monoclinic Sr$_2$SiCN$_4$ in C2/m, B$_\text{Si}$, 1 in 4 / PBEsol+D3 / net spin moment of the cell 1 μB / largest spin moment on one atom 0.363 μB
monoclinic In$_2$Ga$_2$Se$_3$Te in Pm / rSCAN (remark: doubtful: it includes the strain energy of another functional's geometry) / energy of formation -0.6 eV per atom
ScZr4N5 in I4/m, (110) surface, 10.1 Å film / DFT-LDA / calculated band gap 0.0 eV
orthorhombic AuNbS$_3$ in Cmcm, V$_\text{Au}^{×}$, 30-atom cell / GGA-PBEsol / density of states within about 0.4 eV of the Fermi level 0.265 states/eV per atom
trigonal CsGaBiH(11$\bar{2}$0) surface in P3m1, 13.6 Å film / r²SCAN / electron affinity 2.4 eV
hexagonal NaBeP in P6$_3$/mmc / GLLB-SC / calculated band gap 2.8 eV
NaSnBr3 in No. 36, nanosheet, 1L / HSE / calculated band gap 3.1 eV
orthorhombic CoAgAl$_2$ in Cmme / PBEsol+DMFT / largest lasting moment of a d shell in the paramagnet 0.055 μB / largest instantaneous moment of a d shell 1.344 μB / mass enhancement of the quasiparticles 1.270
rhombohedral CaPd$_4$Ga$_2$Al(10$\bar{1}$0) surface in R$\bar{3}$m, 6.2 Å film / HSEsol / calculated band gap 0.0 eV
tetragonal MoRu$_2$Ni$_2$ in I4mm / r²SCAN / energy of formation 0.2 eV per atom
Y2CuGa, (110) film, about 7 Å thick, with In for the outermost Ga / SOGGA / calculated band gap 0.0 eV
rhombohedral Mg$_3$Y$_4$Bi(11$\bar{2}$0) surface in R$\bar{3}$m, 13.3 Å film / r²SCAN / surface energy 0.9 J/m²
Nb2CoAl3 in P63/mmc / r²SCAN / lattice constant a 5.124 Å / lattice constant c 7.756 Å / density 6.134 g/cm³ / mean distance to the nearest neighbour 2.557 Å / shortest distance between two atoms 2.438 Å
monoclinic In$_2$SSe$_2$ in C2/m, isolated sheet, 1 layer / HISS / electron affinity 4.3 eV
B2PSb in R3m, (11-20) surface, 3.5 Å film / r²SCAN / electron affinity 4.1 eV
K2N2F in C2/m, (010) surface, 7.6 Å film / HSE / density of states within about 0.2 eV of the Fermi level 0.504 states/eV per atom
trigonal ScAu$_2$AgGa$_2$(11$\bar{2}$0) surface in P$\bar{3}$m1, 8.9 Å film / r2SCAN+SOC / work function 4.4 eV
RaSnF6(11-20) surface in R-3, 11.3 Å thick film / TASK / electron affinity 2.1 eV
NbCu2 in I4/mmm / HSE (remark: doubtful: it includes the strain energy of another functional's geometry) / energy of formation 0.1 eV per atom
rhombohedral Ni$_6$ZnAl$_8$ in R$\bar{3}$, Cd$_\text{Al}$ (11-fold site), 1 in 16 / r2SCAN+rVV10 / substitution energy 1.5 eV
CsRbCdNiF6 in F-43m / AM05 (remark: not the ground state; doubtful: it includes the strain energy of another functional's geometry) / energy of formation -2.2 eV per atom
orthorhombic Ta$_2$InSe$_2$S$_2$(100) surface in Imm2, 8.5 Å film / DFT-LDA (remark: doubtful: it includes the strain energy of another functional's geometry) / surface energy 1.2 J/m²
tetragonal Ru$_2$IrSi$_3$ in P4/mmm / PET-OMAD-S (machine-learned potential) / shear modulus (Hill average) 89.12 GPa / Young's modulus (Hill average) 239.7 GPa / elastic constant C11 357.4 GPa / elastic constant C12 222.1 GPa / elastic constant C13 189.7 GPa / elastic constant C33 398.6 GPa
tetragonal AgCu$_9$(101) surface in P4/mmm, 5.1 Å film / SevenNet-l3i5 (machine-learned potential) / surface energy 1.4 J/m²
monoclinic Ba$_6$O$_5$F(010) surface in C2/m, 17.4 Å film / HISS / work function 2.5 eV
hexagonal Ti$_2$Nb$_3$Ge$_3$ in P6$_3$/mcm, Zr$_\text{Ti}$, 1 in 8 / SevenNet-0 (machine-learned potential) / substitution energy 0.5 eV
hexagonal CaPd$_2$Ga$_3$ in P6/mmm, Y$_\text{Ca}$, 1 in 6 / r²SCAN / density of states within about 0.4 eV of the Fermi level 0.403 states/eV per atom
monoclinic Ag$_3$Cu$_2$InSn$_2$ in Pm, Cd$_\text{Ag}$ (next to 2 Ag, 4 Cu, 2 In and 3 Sn), 1 in 12 / optB88-vdW / density of states within about 0.4 eV of the Fermi level 0.326 states/eV per atom
CuNi3Al6 in Amm2 / HSE / volume 13 Å³ per atom
tetragonal BaIrNiAs$_2$(100) surface in I$\bar{4}$m2, 6.0 Å film / HSE / calculated band gap 0.0 eV
rhombohedral Co$_3$Cu$_4$(11$\bar{2}$0) surface in R3m, 3.7 Å film / r²SCAN / density of states within about 0.2 eV of the Fermi level 0.462 states/eV per atom / largest spin moment on one atom 2.088 μB
tetragonal Cs$_2$NbClI$_5$ in I4mm / PBEsol+DMFT / largest lasting moment of a d shell in the paramagnet 0.988 μB / largest instantaneous moment of a d shell 1.720 μB